DFT results

Sc2Mo3Si4 in #14 by r2SCAN meta-GGA -> reflectance (λ = 450 nm) 49 %, reflectance (λ = 550 nm) 50 %, reflectance (λ = 633 nm) 51 %, reflectance (λ = 650 nm) 51 %
BaSr2WO6 in #14 by r2SCAN meta-GGA -> hole mass 7° off the ab-plane normal 3.3 m_0, hole eff. mass (b direction) 5.0 m_0, effective hole mass along a direction 7° from the a axis 8.7 m_0
La3Pt5Si in Imma by r2SCAN meta-GGA -> reflectance (λ = 450 nm) 49 %, reflectance (λ = 550 nm) 51 %, reflectance (λ = 633 nm) 52 %, reflectance (λ = 650 nm) 53 %
NaGa3O2F6 in P-3m1 by r²SCAN + SOC -> magnitude of the valence-band spin splitting 0.00 meV, k-linear spin-splitting coefficient of the valence band 0.00 eV Å, spin splitting ΔCB 0.00 meV, spin-splitting coefficient α for conduction electrons 0.00 eV Å